Simulation summary

Q: What does rev-vdW-DF2 give for the loss of one H atom from adsorbed IrH(CO)3 to the Ir(111) surface, leaving Ir(CO)3* and H*?
A: The iridium-hydrogen distance in the activated complex (bond being broken) is 2.63 angstrom, the imaginary frequency of the transition state (magnitude, rigid slab) is 209 cm-1, the net QTAIM charge on the adsorbate in the transition state is 0.01 e and the ZPVE correction to the forward barrier height is -0.05 eV.